Q: What does r2SCAN on r2SCAN+rVV10 geometries give for a surface Al atom (bonded to 3 N, and to F of the adsorbate; 0.1 Å below the adsorbate-free surface's top heavy atom) beside intact adsorbed SF6 on bare AlN(10-10) (coverage 1.08 per nm²) (remark: at best metastable, as a reacted form is lower)?
A: The net Bader charge of the aluminum atom in the ground state is 2.39 e and the atoms-in-molecules (AIM) charge on Al with the core vacancy present and its charge counted is 2.66 e.

Q: What does r2SCAN on r2SCAN+rVV10 geometries give for a surface Al atom (bonded to 3 O, and to Cl of the adsorbate; 0.4 Å above the adsorbate-free surface's top heavy atom) beside intact adsorbed AlMe2Cl on bare α-Al2O3(0001) (coverage 0.73 per nm²)?
A: The net Bader charge of the aluminum atom in the ground state is 2.46 e and the atoms-in-molecules (AIM) charge on Al with the core vacancy present and its charge counted is 2.88 e.

Q: What does r2SCAN on r2SCAN+rVV10 geometries give for a surface Al atom (bonded to 6 Ni and 2 Al, and to Cl of the adsorbate; 0.2 Å above the adsorbate-free surface's top heavy atom; one of 2 alike) beside intact adsorbed MoO2Cl2 on bare NiAl(110) surface (coverage 1.08 per nm²)?
A: The net Bader charge of the aluminum atom in the ground state is 1.76 e and the atoms-in-molecules (AIM) charge on Al with the core vacancy present and its charge counted is 0.36 e.

Task: estimate the r2SCAN on r2SCAN+rVV10 geometries result for a surface Al atom (bonded to 6 Ru and 2 Al, and to O of the adsorbate; level with the adsorbate-free surface's top heavy atom; one of 2 alike) beside reacted RuO4 (split into O2Ru (on Al and Ru) and 2 × O (on Al and Ru)) on bare RuAl(110) surface (coverage 1.00 per nm²) (remark: other products may be lower).
Answer: net Bader charge of the aluminum atom in the ground state 2.08 e, atoms-in-molecules (AIM) charge on Al with the core vacancy present and its charge counted 1.02 e and highest minus lowest initial-state Al 2p3/2 core-level shift (CLS) among like atoms 0.25 eV